SnPb3S4 [Cmmm], at 4.5 GPa by PET-OMat-S (machine-learned potential) -> atomic volume 24.6 Å^3/atom
GaMn4Ge3 [R3] by GGA-PBEsol -> E_f -0.16 eV/atom